DFT results

Crystal	Case	Method	Remark	Differential reaction energy per molecule from 2.80 to 3.74 molecules/nm² (negative = favorable) [eV]
bare rutile GeO2(110)	ordered monolayer of the carboxylic acid C5H10O2 (R-COOH → RCOO* + H*, R = butyl, H* on a surface anion)	r²SCAN+rVV10 on rev-vdW-DF2 geometries	not checked against measurements; sensitive to the slab's thickness; a small difference, which magnifies errors	-1.6